DFT results

- Cu4Zn3 in I4/mmm: MACE-MPA-0 (machine-learned potential) lowest Γ-point phonon frequency excluding acoustic modes (imaginary reported as negative) 86.16 cm^-1
- GaS2Sc4Se in P2/m: hybrid DFT (HSE06) density of electronic states g(E) within roughly 0.2 eV on either side of the Fermi level 0.329 states/eV per atom
- Au2BiK4P in Amm2: hybrid DFT (HSE06) E_f -0.48 eV/atom
- Cl2HK in P21/m: RPA@r²SCAN E_f -1.38 eV/atom
- C10H24Cu2N4O8 in P-1: rVV10 (remark: not the ground state; doubtful) harmonic average of the effective mass of holes over crystal directions 3.467 m0
- Ir8Ni in I4/mmm, [100] axis strained uniaxially by -0.75%: HSEsol+SOC calculated energy band gap 0.00 eV
- AgGeRh2 in Pm-3m: DFT (r2SCAN) E_f -0.19 eV/atom
- S4Se4TiZr3 in P3m1, [1-100] axis strained uniaxially by +1%: MACE-MPA-0+D3(BJ) (machine-learned potential) elastic strain energy 0.836 meV atom⁻¹, uniaxial stress (tension positive) 1.170 GPa
- In3La2S6Y in C2/m, +1.5% isotropic strain within the (010) plane: DFT-PBEsol volume 27.1 Å3/atom
- Ag6AlCo in P4/mmm: LDA (VWN) density of electronic states g(E) within roughly 0.4 eV on either side of the Fermi level 0.629 states/eV per atom, maximum local spin moment 1.595 μ_B
- trüstedtite (Ni3Se4), +0.5% isotropic strain within the (001) plane: DFT (r2SCAN) ρ 6.652 g/cc, ⟨dNN⟩ 2.326 Å, shortest Se–neighbor distance in the first coordination shell 2.297 Å, longest Se–X distance (X = first-shell neighbor) 2.408 Å, strain along the (001) plane normal -0.501 % [experimental value: unstrained Ni3Se4 (trüstedtite, Fd-3m): density 6.65 g/cm³]
- Co3Pt7 in C2/m: MACE-MPA-0 (machine-learned potential) lowest Γ-point phonon frequency excluding acoustic modes (imaginary reported as negative) 66.50 cm^-1